First-principles data

Within PBEsol, Mo$_2$WAl (P4/mmm) is found to have a DOS within ~0.4 eV of E$_F$ of 0.961 states/eV per atom, a G$_{Hill}$ of 79.93 GPa, a Hill-averaged Young's modulus of 215.1 GPa, an elastic stiffness constant C$_{11}$ of 308.1 GPa, an elastic stiffness constant C$_{12}$ of 183.6 GPa and an elastic stiffness constant C$_{13}$ of 199.9 GPa.
The (100) surface of IrAsTe (Pmn21) (17.7 Å film) was studied in r2SCAN, where its avg. NN distance r$_{NN}$ equals 2.492 Å, its height difference between the highest and lowest nuclei in the film equals 16.19 Å and its minimum nearest-neighbour distance equals 2.353 Å.
Within r2SCAN, Ba$_6$PtAu$_2$Zn (R3) is found to have a DOS within ~0.4 eV of E$_F$ of 0.772 states/eV per atom.
Within HSE06, Cs2InBr5 (I4mm) is found to have a G$_{Hill}$ of 2.60 GPa, a Hill-averaged Young's modulus of 7.02 GPa, an elastic stiffness constant C$_{11}$ of 11.84 GPa, an elastic stiffness constant C$_{12}$ of 5.55 GPa, an elastic stiffness constant C$_{13}$ of 6.13 GPa and an elastic stiffness constant C$_{33}$ of 10.97 GPa.
Within r2SCAN, the neutral Vac$_\text{Al}$ defect in Zr$_6$RhAl$_2$ (P$\bar{6}$2m) (27-atom cell) is found to have an average outward displacement of the defect's nearest neighbors of -0.044 Å and a maximum host-atom displacement of 0.312 Å.
TaNb$_3$S$_8$ (R3m) was studied in r²SCAN+D3(BJ), where its formation energy from the elements equals -1.27 eV/atom.
Within PBEsol, MgZr$_2$N$_3$ (Pnma) (remark: without LO-TO splitting) is found to have an ω$_{max}$(Γ) of 595 cm⁻¹.
A two-dimensional (2D) nanosheet of AlBiSe (P2$_1$/m) (2 layers) was studied in HSE06+D3, where its cleavage energy equals 0.19 J/m2.
Nb$_2$W$_3$Mo$_4$(11$\bar{2}$0) surface (P$\bar{3}$m1) (4.5 Å film) was studied in HSEsol (remark: doubtful: it includes the strain energy of another functional's geometry), where its γ$_{surf}$ equals 3.37 J/m2.
Within HSE06, the (010) surface of CuPS (Pnma) (7.1 Å film) is found to have a calculated band gap of 0.20 eV.
Within r²SCAN+D3(BJ), the Bi$_\text{Pt}$ defect (site 1 of 2) in VPt$_3$S$_8$ (P$\bar{3}$m1) (1 in 9) is found to have an energy of substitution of 1.59 eV.
Within PBEsol+DMFT, a neutral C-on-Al antisite (15-fold site) in Ta3CrAl2C2 (P3m1) (32-atom cell) is found to have a largest persistent d-electron local moment in the paramagnet of 0.472 Bohr magnetons and an instantaneous d-shell moment (maximum over sites) of 2.031 Bohr magnetons.
Within LDA, the neutral Vac$_\text{Na}$ defect in NaCrSe$_2$ (P$\bar{3}$m1) (36-atom cell, from the pure elements) (remark: doubtful: it includes the strain energy of another functional's geometry) is found to have a formation enthalpy of 2.15 eV.
HfCo$_2$Ga$_5$ (I4/mmm) was studied in MACE-MPA-0 (machine-learned potential), where its lowest optical-branch frequency at the BZ center (negative for an imaginary mode) equals 80.84 cm⁻¹.
Sr$_2$Ir(110) surface (Fm$\bar{3}$m) (7.6 Å film) was studied in r²SCAN+D3(BJ)-ATM, where its calculated band gap equals 0.00 eV.
Within PBEsol, Ba5BiSbO2 (Cm) is found to have a hole effective mass m$_h$* harmonically averaged over directions of 1.098 m0 and an energy of mixing ΔE$_{mix}$ (reference states: Ba$_5$Bi$_2$O$_2$ and Ba$_5$Sb$_2$O$_2$, both in space group C2/m) of 0.475 meV per atom.